[HSE06+D3(BJ)] SbSe2 (P-3m1), free-standing 2D crystal, layer count 3: DOS near E_F (about ±0.2 eV) = 0.480 states/eV per atom
[HISS] Ca2RhPt3Si4 (C222), zinc dopant on a silicon site (site 3 of 3), substitution level 1/12: DOS near E_F (about ±0.4 eV) = 0.279 states/eV per atom
[r2SCAN+rVV10] Ru2Co (P-6m2), (11-20) surface plane, slab thickness = 4.0 Å: magnetization M = 1.12 μB/atom
[r2SCAN] ordered Cu2ZnSnSe1.5S0.5Te2 (Cm): formation enthalpy = -0.36 eV atom⁻¹
[SOGGA11] Au5Ag4Zn4 (P-1), neutral gold self-interstitial, vs. pure elements, 26 atoms/cell (remark: doubtful: it includes the strain energy of another functional's geometry): E_f = 1.78 eV
[r2SCAN] Na2CdSnS4 (I-4), (100) surface plane, slab thickness = 16.1 Å: ionization potential (IP) = 6.25 eV
[r2SCAN] V5Al3 (C2/m), Nb substituting for V (next to 4 Al and 8 V), 1 in 20: lattice parameter a = 5.223 Å, b-axis lattice constant = 5.223 Å, cell parameter along the c axis = 8.661 Å, mean dopant–neighbour distance over the 12 closest atoms = 2.765 Å, volume change per atom = 1.236 %
[HSE06+D3(BJ)] GaS (Cm): computed band gap = 2.17 eV [experiment: GaS (P63/mmc): band gap 2.5 eV]
[HSE12s] PdTeSe (P21/m), (010) surface plane, slab thickness = 11.7 Å (remark: doubtful: it includes the strain energy of another functional's geometry): surface energy = 0.64 J/m²
[HSE06] W7Mo5 (Cmmm), neutral Mo-on-W antisite (site 2 of 3), 24-atom cell, Mo-rich (remark: doubtful: it includes the strain energy of another functional's geometry): E_f = 0.02 eV
[HSEsol] CsVO3 (Pbcm), (010) surface plane, slab thickness = 12.1 Å: E_vac − E_CBM = 2.54 eV
[PBEsol] Ni2Se3 (R-3c), (0001) surface plane, slab thickness = 13.0 Å: average nearest-neighbor distance = 2.369 Å, distance between the top and bottom atomic planes of the slab = 10.13 Å, shortest interatomic distance = 2.357 Å
[HSE06] TaCu (P4/nmm), (100) surface plane, slab thickness = 11.1 Å: computed band gap = 0.00 eV
[HSE06] Mo2Ir3Rh3 (P-6m2), Pt substituting for Ir, 1 in 9: DOS near E_F (about ±0.4 eV) = 0.598 states/eV per atom
[PBEsol] CaV2O6 (C2/m): formation enthalpy = -2.68 eV atom⁻¹ [experiment: formation enthalpy -2329.3 kJ/mol (single crystal, 298 K)]
[mBEEF] Mn4Co3 (R-3), cadmium dopant on a manganese site (next to 6 Co and 2 Mn), substitution level 1/16: DOS near E_F (about ±0.4 eV) = 0.893 states/eV per atom, spin polarization near E_F = 14.70 %, M_tot per cell = 66.08 μB, maximum local spin moment = 3.740 μB